Simulation summary

With r2SCAN, we obtain for CaSc<sub>4</sub>Ge<sub>3</sub>O<sub>13</sub> in P6<sub>3</sub> a formation energy per atom of -2.9 eV/atom.

With r2SCAN, we obtain for Ca<sub>2</sub>Cd<sub>5</sub> in Ibam a formation energy per atom of -0.3 eV/atom.